Computed values

Within LDA, a two-dimensional (2D) nanosheet of Sn3ZnO4 (I4mm) (1 layer) (remark: doubtful) is found to have an ionization potential of 5.51 eV.
Within r²SCAN, the (110) face of rock-salt sodium bromide (Fm-3m) (8.4 Å film) is found to have an ionization potential of 6.32 eV.
The (001) face of ordered ScTa0.5Nb0.5O4 (Immm) (10.3 Å film) was studied in PBEsol, where its ionization potential equals 7.06 eV.
Within PW91, a two-dimensional (2D) nanosheet of ordered HfSTe0.5Se0.5 is found to have an ionization potential of 5.25 eV.
Within optB88-vdW, the (100) face of hafnium germanate (Cmmm) (13.1 Å film) is found to have an ionization potential of 8.05 eV.
Within PBEsol, the (110) face of hawleyite (cadmium sulphide) (10.3 Å film) is found to have an ionization potential of 5.94 eV. In the lab, CdS (phase not stated) shows an ionisation energy of 6.7 eV (single crystal, (110) face, 1x1 surface).
Within r²SCAN, the (0001) face of hexagonal rubidium arsenide (16.3 Å film) is found to have an ionization potential of 1.90 eV.
Within LDA, the neutral S(W) defect in a sheet of tungsten disulfide (36-atom cell) is found to have an ionization potential of 5.49 eV.
Within RPBE, the (11-20) face of wurtzite boron phosphide (6.3 Å film) is found to have an ionization potential of 5.65 eV.
Within r²SCAN+D3(BJ), a two-dimensional (2D) nanosheet of BiSbSe2Te (R3m) (1 layer) is found to have an ionization potential of 5.77 eV.
The (11-20) face of SrLi4CTe (R3m) (10.6 Å film) was studied in PBEsol (remark: doubtful: the cells may differ in a second way, such as a distortion that only some of them made, so their differences needn't come from the stated change), where its ionization potential equals 2.70 eV.
A sheet of WSSe (R3m) (2 layers) was studied in LDA (remark: doubtful), where its ionization potential equals 5.85 eV.
The (11-20) face of ordered InP0.5As0.5 (P3m1) (8.4 Å film) was studied in PBE, where its ionization potential equals 5.22 eV.
The (100) face of Pb2SnSe2Te (Imm2) (4.4 Å film) was studied in HSE06, where its ionization potential equals 4.85 eV.
A two-dimensional (2D) nanosheet of silicon diphosphide (Pbam) (1 layer) was studied in rev-vdW-DF2, where its ionization potential equals 5.59 eV.
Within HSE06, the (11-20) surface of Ga2AlAsSb2 (P3m1) (8.5 Å film) is found to have an ionization potential of 5.21 eV.